Simulation summary

Q: What does ωB97M-V//r²SCAN+rVV10 give for NF3 on the fully Si–Cl terminated Si(111) surface (undissociated, 0.87 molecules/nm²) (remark: not checked against measurements)?
A: The adsorption energy (negative if bound) is -0.14 eV.

Task: estimate the RPBE-D3//r²SCAN+rVV10 result for BF3 on GaN(0001) with the top Ga atoms 75% NH2- and 25% NH3-covered (undissociated, 0.95 molecules/nm²) (remark: not checked against measurements; the slab has an unscreened polarization field).
Answer: adsorption energy (negative if bound) -0.91 eV

Task: estimate the r²SCAN+rVV10 result for hexafluorobutadiene adsorbed on W(110), with half a layer of O in threefold hollows (2×1) (undissociated, 0.88 molecules/nm²) (remark: not checked against measurements).
Answer: adsorption energy (negative if bound) -0.89 eV

Q: What does rev-vdW-DF2 give for Ru(CH2CHCHCH2)(PhEt) adsorbed on Ru(0001) precovered with 7.5 O per nm² (1.59 nm² cell, PhEt: ethylbenzene) (remark: this method missed its lab check on clean surfaces; an adsorbate's ring lies on the surface, and has nearly left its metal; an adsorbed state may be short-lived)?
A: The adsorption energy (negative if bound) is -2.43 eV.